{"formula": "the first intermediate in the aqueous cleavage of the Si-Si bond of SiH2-Si on an edge of a ten-atom cage cut from silicon and capped with H, as on a (100) face (a cluster model of silicon) by OH⁻", "case": "3 further explicit waters, etchant at 1 mol/L, associative path; at this point: adduct", "xc": "B3LYP-D4/C-PCM", "internuclear distance of the scissile Si–Si bond to the leaving group [Å]": 2.338, "silicon–oxygen distance in the new bond [Å]": 1.766, "new bond–leaving group bond angle [°]": 101}
{"formula": "second transition state in the aqueous cleavage of the Si-Si bond of Si(OH)3-SiH3 (a cluster model of silicon) by water", "case": "6 further explicit waters, in pure water, associative path; at this point: Si-Si breaks and H transfer", "xc": "B3LYP-D4/C-PCM", "internuclear distance of the scissile Si–Si bond to the leaving group [Å]": 3.083, "modulus of the imaginary frequency ωi [cm^-1]": 129}
{"formula": "second intermediate in the aqueous cleavage of the Si-Si bond of SiHF2-SiH3 (a cluster model of silicon) by F⁻", "case": "3 further explicit waters, etchant at 1 mol/L, associative path; at this point: adduct", "xc": "B3LYP-D4/C-PCM", "internuclear distance of the scissile Si–Si bond to the leaving group [Å]": 2.389, "silicon–oxygen distance in the new bond [Å]": 2.119, "new bond–leaving group bond angle [°]": 177}
{"formula": "the transition state in the aqueous cleavage of the Si-Si bond of Si(SiH3)2(OH)-SiH3 (a cluster model of silicon) by HCl", "case": "3 further explicit waters, etchant at 1 mol/L, its parts already together, direct path with no adduct; at this point: Si-Cl forms, Si-Si breaks and 2 H transfers", "xc": "B3LYP-D4/C-PCM", "internuclear distance of the scissile Si–Si bond to the leaving group [Å]": 3.544, "modulus of the imaginary frequency ωi [cm^-1]": 63, "d(Si–Cl) of the forming bond [Å]": 2.122, "angle θ between the incipient bond and the bond to the leaving group (LG) [°]": 167}
{"formula": "first transition state in the aqueous cleavage of the Si-Si bond of Si(SiH3)2(OH)-SiH3 (a cluster model of silicon) by HF2⁻", "case": "1 further explicit water, etchant at 1 mol/L, associative path; at this point: Si-F forms", "xc": "B3LYP-D4/C-PCM", "internuclear distance of the scissile Si–Si bond to the leaving group [Å]": 2.347, "modulus of the imaginary frequency ωi [cm^-1]": 113, "d(Si–F) of the forming bond [Å]": 2.121, "angle θ between the incipient bond and the bond to the leaving group (LG) [°]": 88}
{"formula": "second intermediate in the aqueous cleavage of the Si-Si bond of Si(SiH3)(PH2)(OH)-SiH3 (a cluster model of silicon with phosphorus) by F⁻", "case": "3 further explicit waters, etchant at 1 mol/L, associative path; at this point: with the bond broken and a new group on the center", "xc": "B3LYP-D4/C-PCM", "internuclear distance of the scissile Si–Si bond to the leaving group [Å]": 4.144, "silicon–fluorine distance in the new bond [Å]": 1.641, "new bond–leaving group bond angle [°]": 115}
{"formula": "first transition state in the aqueous oxidation of the Si-Si bond of Si(SiH3)(OH)2-SiH3 (a cluster model of silicon) by H2O2", "case": "3 further explicit waters, etchant at 1 mol/L, multistep oxidation; at this point: Si-O forms and H transfer", "xc": "B3LYP-D4/C-PCM", "internuclear distance of the scissile Si–Si bond to the leaving group [Å]": 2.359, "modulus of the imaginary frequency ωi [cm^-1]": 360, "d(Si–O) of the forming bond [Å]": 2.000, "angle θ between the incipient bond and the bond to the leaving group (LG) [°]": 88}
{"formula": "second transition state in the aqueous oxidation of the Si-Si bond of SiH(GeH3)(SiH3)-SiH3 (a cluster model of SiGe) by H2O2", "case": "3 further explicit waters, etchant at 1 mol/L, multistep oxidation; at this point: Si-O forms, Si-Si breaks, O-O breaks and H transfer", "xc": "B3LYP-D4/C-PCM", "internuclear distance of the scissile Si–Si bond to the leaving group [Å]": 2.451, "modulus of the imaginary frequency ωi [cm^-1]": 507, "d(Si–O) of the forming bond [Å]": 2.567, "angle θ between the incipient bond and the bond to the leaving group (LG) [°]": 43}